Simulation summary

formula	space group	case	functional	remark	step dipole moment per repeat unit (positive when it reduces the work function) [D]
Ru	No. 194	step along [0001] on the (10-10) surface, vicinal surface: (6-1-50), unreconstructed, step height: one layer, terrace width: 14.8 Å, terrace termination: short d12, edge termination: 2nd lowest PBEsol energy, min. CN: 5 (Ru)	r²SCAN+rVV10 on rescaled PBEsol geometries	run without spin, though a magnetic state lies lower; such dipoles came out smaller than the few measured ones	0.455
AlRu	No. 221	step along [010] on the Al-ended (100) surface, one-layer step without reconstruction, taken from a (201) vicinal with 6.0 Å terraces, most stable PBEsol edge at the centre of the chemical potential window, lowest coordination at Al (CN 6), 0.5 more Al per period along the step than bulk and terraces account for	r²SCAN+rVV10 on rescaled PBEsol geometries	such dipoles came out smaller than the few measured ones	-0.437
NiAl	Pm-3m	step along [001] on the (110) surface, unreconstructed, one layer high, from the vicinal (210) surface with terraces 6.1 Å wide, second lowest-energy edge termination in PBEsol at midway chemical potentials, whose least coordinated atom is Ni with 8 neighbours, with 0.5 fewer Al atoms per period than the crystal and its terraces would have	LDA on rescaled PBEsol geometries	such dipoles came out smaller than the few measured ones	0.061
CoSi2	-	B step (close-packed, with a triangular microfacet) on the (111) surface, fluorite structure, unreconstructed, full Si-Co-Si trilayer termination, stoichiometric single-layer step on vicinal (331), terrace width 7.6 Å, most stable edge in PBEsol at midpoint chemical potentials, lowest-coordinated edge atom 6-fold Co	LDA on rescaled PBEsol geometries	such dipoles came out smaller than the few measured ones	0.126
TiN	Fm-3m	open step along [11-2] on the N-ended (111) surface, unreconstructed, one layer high, from the vicinal (153) surface with terraces 4.5 Å wide, lowest-energy edge termination in PBEsol at midway chemical potentials, whose least coordinated atom is N with 3 neighbours, with 1 fewer N atom per period than the crystal and its terraces would have	RPBE on rescaled PBEsol geometries	such dipoles came out smaller than the few measured ones	2.279
Rh	Fm-3m	step along [011] on the (100) surface, unreconstructed, one layer high, from the vicinal (11 -1 1) surface with terraces 14.7 Å wide	LDA on rescaled PBEsol geometries	such dipoles came out smaller than the few measured ones	0.105